## Mo native oxide, modeled as a-MoO3 with 4.1 OH/nm², reaction O-H* + MoO2Cl2 → O-MoO2Cl* + HCl at a full inhibitor layer of pyridine (bound by pyridine → C5H4N* + H*; 2.0 per nm²), 10 Pa gas pressure, 1.46 nm² cell
transition-state theory on HSE06-D3(BJ)//r²SCAN+rVV10 results
remark: not checked against measurements; a structure isn't fully relaxed; from a constrained structure, not a true saddle; its electronic state is in doubt; one patch of a glass that a learned potential made; with estimated vibrations
log10 of the net rate per site in s⁻¹, ignoring competing reactions (250 °C): 4.2
log10 of the net rate per site in s⁻¹, ignoring competing reactions (400 °C): 4.1
log10 of the net rate per site in s⁻¹, ignoring competing reactions (550 °C): 3.7

## θ-TaN(0001), with a full layer of NH in the places of the next N, reaction N-H* + SiMe3(NMe2) → N-SiMe3* + HNMe2 (SiMe3(NMe2) = (dimethylamino)trimethylsilane), 0.89 nm² cell
r²SCAN+rVV10 results
remark: a structure isn't fully relaxed
H-N distance at the transition state (a bond that the reaction forms): 1.02 Å
Si-N distance at the transition state (a bond that the reaction forms): 1.94 Å
N-H distance at the transition state (a bond that the reaction breaks): 2.73 Å
Si-N distance at the transition state (a bond that the reaction breaks): 2.44 Å
lower bound on the transition state's imaginary frequency: 159 cm-1
zero-point correction to the transition-state energy (relative to the separated reactants): 0.17 eV